DFT (r2SCAN) gives ordered Mg0.25Zn0.75Se (No. 215) (remark: signs depend on the cell's orientation) a piezoelectric strain coefficient (d14) of 1.8 pC/N.